| Crystal | Space group | Case | Functional | Remark | Result |
|---|---|---|---|---|---|
| Heusler VFe2Al | - | uniaxially strained by -4.5% along [001] | r²SCAN | doubtful: the gap is so narrow that the bands may be crossed or inverted | calculated Eg (direct) 0.300 eV |
| GeSSe | - | 2D form | PBEsol | - | lowest zone-center optical phonon frequency (negative if imaginary) 121.7 cm⁻¹ |
| CdMg3O4 | Pm, monoclinic | - | HSE06 | - | calculated energy band gap 3.28 eV |
| HfTi3N4 | Cmmm | - | LDA (VWN) | - | N(E) within ~0.2 eV of EF 0.421 states/eV per atom |